Computed values

With r2SCAN+rVV10, we obtain for a free-standing (111) slab of monoclinic (P21/c) Hf0.5Zr0.5O2 with 3 cation layers (Hf and Zr on alternating planes, each surface covered with 4 H2O per 49 Å² cell) (remark: not checked against measurements; sensitive to the arrangement of H) a layer-averaged bond length for cation layer 1 (layer 1 at the face with the higher vacuum level) of 2.135 Å, a layer-averaged bond length for cation layer 2 (layer 1 at the face with the higher vacuum level) of 2.129 Å and a layer-averaged bond length for cation layer 3 (layer 1 at the face with the higher vacuum level) of 2.135 Å.
Calculations on a vacuum-separated HfO2 (100) slab containing 7 cation planes and constructed from the tetragonal structure (space group P42/nmc) (indexed with a = 3.6 Å, b = 3.6 Å, c = 5.2 Å, no adsorbates) with r2SCAN+rVV10 (remark: not checked against measurements) yield a mean nearest-neighbor cation–anion distance in cation layer 1 from the surface (two-face average) of 2.105 Å, a mean nearest-neighbor cation–anion distance in cation layer 2 from the surface (two-face average) of 2.140 Å, a mean nearest-neighbor cation–anion distance in cation layer 3 from the surface (two-face average) of 2.101 Å and a mean nearest-neighbor cation–anion distance in cation layer 4 from the surface (two-face average) of 2.165 Å.